Computed values

With HSE, we obtain for the Ge-N pair (Ge_Zr–N_O) in monoclinic zirconium dioxide (remark: the host may rearrange around Ge_Zr–N_O(+7); Ge_Zr–N_O(+7) may not be converged) an Eb (isolated defects minus complex) for Ge_Zr^+ + N_O^5+ + h⁺ → (Ge_Zr-N_O)^7+ of 1.65 eV.